tetragonal Cs4(NH2)2S (space group P4/mbm), (001) surface plane; r2SCAN+rVV10 (remark: perhaps lowered by a distortion); surface energy σ: 0.1 J/m2